Calculated properties

compound  symmetry  case  theory  result
RbSrBi2O6  P4/mmm  -  DFT-r2SCAN  minimum principal-axis plasma energy ħω_p,min 3.51 eV; solar absorptance αs (flat surface) 63 %
LuCBr  C2/m  -  r2SCAN+rVV10  minimum principal-axis plasma energy ħω_p,min 0.40 eV; solar absorptance αs (flat surface) 54 %; plasmonic quality factor −ε1/ε2 at 633 nm 0.00; R at 633 nm 35 %; visible light transmittance of a film 10 nm thick 95 %; variation of reflectance R with polarisation at 633 nm 82 points
HgI4  C222  -  r2SCAN+rVV10  minimum principal-axis plasma energy ħω_p,min 0.02 eV; solar absorptance αs (flat surface) 60 %; plasmonic quality factor −ε1/ε2 at 633 nm 0.00; R at 633 nm 37 %; visible light transmittance of a film 10 nm thick 85 %; variation of reflectance R with polarisation at 633 nm 75 points
Ba3Al2Ge2  Immm  -  DFT-r2SCAN  minimum principal-axis plasma energy ħω_p,min 0.59 eV; solar absorptance αs (flat surface) 59 %; plasmonic quality factor −ε1/ε2 at 633 nm 0.00; R at 633 nm 42 %; visible light transmittance of a film 10 nm thick 32 %; variation of reflectance R with polarisation at 633 nm 11 points
TiNbB2Cl2  P3m1  wavelength: 633, thickness: 10  DFT-PBEsol  minimum principal-axis plasma energy ħω_p,min 0.80 eV; R at 633 nm 48 %; plasmonic quality factor −ε1/ε2 at 633 nm 0.00; CIELAB L* 66; redness (a*) 9; b* value 8
Na2Sr2Hg  P4/nmm  -  DFT-r2SCAN  minimum principal-axis plasma energy ħω_p,min 3.54 eV; solar absorptance αs (flat surface) 24 %; plasmonic quality factor −ε1/ε2 at 633 nm 1.96; R at 633 nm 77 %; visible light transmittance of a film 10 nm thick 65 %; variation of reflectance R with polarisation at 633 nm 2 points
Th3C2As  P-3m1  wavelength: 633, thickness: 10  DFT-PBEsol  minimum principal-axis plasma energy ħω_p,min 1.58 eV; middle principal plasma frequency normalised by the highest 1; R at 633 nm 41 %; plasmonic quality factor −ε1/ε2 at 633 nm 0.00; CIELAB L* 69; redness (a*) 0.00
AgIBr  P-1  -  DFT-r2SCAN  minimum principal-axis plasma energy ħω_p,min 0.53 eV; solar absorptance αs (flat surface) 58 %; plasmonic quality factor −ε1/ε2 at 633 nm 0.98; R at 633 nm 47 %; visible light transmittance of a film 10 nm thick 86 %
RuOsAl2  Fm-3m  wavelength: 633, thickness: 10  DFT-PBEsol  minimum principal-axis plasma energy ħω_p,min 8.16 eV; middle principal plasma frequency normalised by the highest 1; width of the transparency window above the lowest plasmon 0.00 eV; R at 633 nm 70 %; plasmonic quality factor −ε1/ε2 at 633 nm 1.89; CIELAB L* 63
BaCuBiAs  I4/mmm  wavelength: 555, thickness: 10  DFT-r2SCAN  minimum principal-axis plasma energy ħω_p,min 0.77 eV; middle principal plasma frequency normalised by the highest 1; width of the transparency window above the lowest plasmon 0.00 eV; R at 555 nm 36 %; plasmonic quality factor −ε1/ε2 at 555 nm 0.00; CIELAB L* 67
Mg3Al6Pb2C5  P-3m1  wavelength: 633, thickness: 10  r2SCAN+rVV10  minimum principal-axis plasma energy ħω_p,min 0.54 eV; width of the transparency window above the lowest plasmon 0.00 eV; R at 633 nm 24 %; plasmonic quality factor −ε1/ε2 at 633 nm 0.00; CIELAB L* 68; redness (a*) -11
Mg2PdGa  F-43m  -  DFT-r2SCAN  minimum principal-axis plasma energy ħω_p,min 6.94 eV; solar absorptance αs (flat surface) 35 %; plasmonic quality factor −ε1/ε2 at 633 nm 0.00; R at 633 nm 48 %; visible light transmittance of a film 10 nm thick 20 %; variation of reflectance R with polarisation at 633 nm 0 points
Li2MgGa  F-43m  -  DFT-r2SCAN  minimum principal-axis plasma energy ħω_p,min 6.42 eV; solar absorptance αs (flat surface) 32 %; plasmonic quality factor −ε1/ε2 at 250 nm 1.72; R at 250 nm 69 %; visible light transmittance of a film 10 nm thick 39 %